First-principles data

compound, symmetry, system, method, remark, energy of substitution [eV]
monoclinic HgMgTe3Zn, "Cm, #8", "Cd_Hg, 1 in 6", HSE06, doubtful: it includes the strain energy of another functional's geometry, -0.64